Calculated properties

Calculations on the (001) surface of Ga1 Rh2 Si1 (P21/m) with PET-MAD, on a structure that it relaxed and DFT didn't yield an adsorption energy of COOH by a learned potential, which relaxed the structure of -1.07 eV, an adsorption energy of HCOO by a learned potential, which relaxed the structure of -2.33 eV and an adsorption energy of COOH less that of HCOO by a learned potential, which relaxed the structure of 1.26 eV.